Computed values

* Ni$_5$GaSi [P4/mmm]: WC DOS within ~0.2 eV of E$_F$ 0.959 states/eV per atom
* Hf$_2$IrSi$_2$ [C2/m], at a pressure of 4 GPa: LDA DOS within ~0.2 eV of E$_F$ 0.468 states/eV per atom
* Nb$_2$As$_2$P [Cm], at the lattice parameters of Mo$_2$As$_2$P: r²SCAN+SOC DOS within ~0.2 eV of E$_F$ 0.601 states/eV per atom
* Ni$_5$AuIn$_2$ [I4/mmm], at the lattice parameters of CoNi$_5$In$_2$: optB88-vdW DOS within ~0.2 eV of E$_F$ 0.906 states/eV per atom, spin polarisation near the Fermi level -13.00 %, max. atomic spin moment m$_s$ 0.079 Bohr magnetons
* NpH2 [Fm-3m], +2.4% biaxial strain in the (001) plane: r²SCAN+SOC (remark: not the ground state) DOS within ~0.2 eV of E$_F$ 0.929 states/eV per atom, max. atomic spin moment m$_s$ 3.328 Bohr magnetons, largest magnitude of the atomic orbital moment μ$_L$ 1.452 Bohr magnetons
* Ti$_2$FeGa [F$\bar{4}$3m], at the lattice parameters of Mn$_2$FeGa: PBEsol (remark: doubtful) DOS within ~0.2 eV of E$_F$ 1.316 states/eV per atom, max. atomic spin moment m$_s$ 0.000 Bohr magnetons, spin polarisation near the Fermi level 59.27 %
* TiCu$_7$ [Fm$\bar{3}$m]: optB86b-vdW DOS within ~0.2 eV of E$_F$ 0.734 states/eV per atom, spin polarisation near the Fermi level 53.21 %, max. atomic spin moment m$_s$ 0.494 Bohr magnetons
* U2OsC2 [I4/mmm], +3.6% biaxial strain in the (001) plane, other dimensions held: r2SCAN DOS within ~0.2 eV of E$_F$ 0.963 states/eV per atom, spin polarisation near the Fermi level 56.92 %, max. atomic spin moment m$_s$ 1.003 Bohr magnetons
* NbMoSi$_2$C$_4$ [P3m1]: HISS DOS within ~0.2 eV of E$_F$ 0.301 states/eV per atom
* ordered Sc$_3$Te$_{0.5}$Se$_{0.5}$ [Amm2], (001) plane strained biaxially by +2%: r2SCAN (remark: doubtful: the average over energy may be far from the value at the Fermi level itself, and can even change the other way) DOS within ~0.2 eV of E$_F$ 1.129 states/eV per atom
* Sc$_2$InO [R$\bar{3}$m]: HSE06 DOS within ~0.2 eV of E$_F$ 0.233 states/eV per atom, average band velocity magnitude at E$_F$ 6.152 10⁵ m/s, G$_{VRH}$ 75.03 GPa, isotropic Young's modulus in the Voigt–Reuss–Hill (VRH) scheme 182.8 GPa, c$_{11}$ 214.1 GPa, c$_{12}$ 51.62 GPa
* Pt$_6$AgAu [P4/mmm], (001) plane strained biaxially by -1.5%: TPSS DOS within ~0.2 eV of E$_F$ 0.941 states/eV per atom
* TiTaNb [P3m1]: MS1 DOS within ~0.2 eV of E$_F$ 1.375 states/eV per atom, average band velocity magnitude at E$_F$ 2.979 10⁵ m/s
* Ba$_2$C$_2$Br [C2/c]: optB86b-vdW DOS within ~0.2 eV of E$_F$ 0.415 states/eV per atom
* Al$_5$PtCo$_2$ [I4/mmm]: r2SCAN DOS within ~0.2 eV of E$_F$ 0.476 states/eV per atom, G$_{VRH}$ 63.42 GPa, isotropic Young's modulus in the Voigt–Reuss–Hill (VRH) scheme 168.4 GPa, c$_{11}$ 282.6 GPa, c$_{12}$ 87.75 GPa, c$_{13}$ 148.1 GPa
* Zr$_4$Co$_2$NiZn [R$\bar{3}$m]: r2SCAN DOS within ~0.2 eV of E$_F$ 0.969 states/eV per atom, G$_{VRH}$ 19.13 GPa, isotropic Young's modulus in the Voigt–Reuss–Hill (VRH) scheme 54.94 GPa, c$_{11}$ 182.7 GPa, c$_{12}$ 124.2 GPa, c$_{13}$ 129.5 GPa
* La$_3$Si$_2$ [P4/mbm]: PBEsol DOS within ~0.2 eV of E$_F$ 1.131 states/eV per atom
* TiWPt2Al4 [Pmm2], -1% biaxial strain in the (001) plane: rMS-RPBEl DOS within ~0.2 eV of E$_F$ 0.493 states/eV per atom
* NbWMoSe$_6$ [Cm], -3% biaxial strain parallel to (010), zero out-of-plane strain: rVV10 DOS within ~0.2 eV of E$_F$ 0.444 states/eV per atom, ΔE vs. the undeformed cell 16.66 meV/atom, average in-plane normal stress (+ tensile, − compressive) -4.486 GPa
* Lu$_3$In$_5$ [Cmmm]: BEEF-vdW DOS within ~0.2 eV of E$_F$ 0.534 states/eV per atom
* LaPt$_2$Ga$_2$ [P4/nmm]: PBEsol DOS within ~0.2 eV of E$_F$ 0.729 states/eV per atom
* HfZr$_4$C$_4$N [I4/mmm]: PBEsol DOS within ~0.2 eV of E$_F$ 0.164 states/eV per atom
* ZrTiVN$_3$ [P3m1], +2.4% biaxial strain parallel to (0001), zero out-of-plane strain: revTPSS DOS within ~0.2 eV of E$_F$ 0.560 states/eV per atom, ΔE vs. the undeformed cell 20.00 meV/atom, average in-plane normal stress (+ tensile, − compressive) 13.52 GPa
* YPt$_2$NiGa$_4$ [R$\bar{3}$m]: WC DOS within ~0.2 eV of E$_F$ 0.426 states/eV per atom
* ordered InP$_{0.2}$Sb$_{0.8}$ [Cmmm]: MS-PBEl DOS within ~0.2 eV of E$_F$ 0.489 states/eV per atom
* TiNiZn$_5$ [P4/mmm], +2.4% biaxial strain parallel to (001), zero out-of-plane strain: r2SCAN DOS within ~0.2 eV of E$_F$ 0.430 states/eV per atom, average in-plane normal stress (+ tensile, − compressive) 4.899 GPa
* MoCr$_2$C [Cmcm]: PBEsol DOS within ~0.2 eV of E$_F$ 0.722 states/eV per atom
* HfZrTa$_2$NbC$_5$ [Imm2], (001) plane strained biaxially by -1.5%: LDA DOS within ~0.2 eV of E$_F$ 0.318 states/eV per atom
* PtPdSi$_2$ [Fm$\bar{3}$m]: TM DOS within ~0.2 eV of E$_F$ 0.299 states/eV per atom, average band velocity magnitude at E$_F$ 9.479 10⁵ m/s
* RuCuAl [Imma], -0.5% uniaxial strain along [001]: r2SCAN DOS within ~0.2 eV of E$_F$ 0.529 states/eV per atom, spin polarisation near the Fermi level -27.95 %, max. atomic spin moment m$_s$ 0.993 Bohr magnetons, ΔE vs. the undeformed cell 0.262 meV/atom, uniaxial stress (tension positive) -1.280 GPa
* Sc3PtZn2 [P-3m1]: LDA DOS within ~0.2 eV of E$_F$ 0.704 states/eV per atom
* MnCo2In3 [P4/mmm]: PBEsol DOS within ~0.2 eV of E$_F$ 0.601 states/eV per atom, spin polarisation near the Fermi level -20.72 %, G$_{VRH}$ 54.10 GPa, isotropic Young's modulus in the Voigt–Reuss–Hill (VRH) scheme 141.3 GPa, c$_{11}$ 178.7 GPa, c$_{12}$ 81.95 GPa